Compound; Symmetry; Case; Theory; Result
ZnBrI; P6₃mc; 4 GPa; r2SCAN+D3(BJ); atomic volume 25.4 A^3/atom
CaMn₂O₈; P3̄m1; -; PET-OMat-S+D3(BJ) (machine-learned potential); "single-crystal elastic constant C11 68.57 GPa; single-crystal elastic constant C12 24.67 GPa; single-crystal elastic constant C13 19.47 GPa; single-crystal elastic constant C33 20.80 GPa; single-crystal elastic constant C44 13.42 GPa"
PdPb₃P₄; I4̄2m; -; r²SCAN; atomic volume 26.7 A^3/atom
MoTlOF₂; P4/mmm; Pmmm-type ordering; GGA-PBEsol; "length of lattice vector c 4.304 angstrom; theoretical density 8.270 g cm⁻³; nearest-neighbor distance averaged over all atoms 2.206 angstrom"